K2AgF4 [I4/mmm], -0.75% biaxial strain in the (110) plane by DFT (r2SCAN) → cell length a 4.265 Å, unit-cell edge length c 13.35 Å, mass per unit volume 3.585 g/cm3, average nearest-neighbor distance ⟨dNN⟩ 2.272 Å, shortest F–neighbor distance in the first coordination shell 2.132 Å, maximum distance from F to its first-shell neighbors 2.223 Å
Li2AgAl [Fm-3m, No. 225] by RPBE → computed energy gap 0.00 eV
Pb2HfSnO6 [I4mm], at 6 GPa by HSE06@PBE → computed minimum vertical band gap 3.784 eV
wurtzite zinc telluride by DFT (PBEsol) → stiffness matrix element C33 101.1 GPa, stiffness matrix element C44 19.31 GPa, Poisson's ratio (Hill) 0.303, longitudinal wave velocity of the polycrystalline aggregate 3.810 km s⁻¹, polycrystalline transverse sound velocity 2.027 km s⁻¹, Debye temperature from elastic constants 222.2 K [experiment: ZnTe (F-43m): Poisson's ratio = 0.31, longitudinal speed of sound = 3.8 km/s (298 K), Debye temperature = 223 K]